First-principles data

r2SCAN+rVV10 run on PtLa2CaO6 (space group P21/c) finished: net magnetization = 0.0 μ_B/atom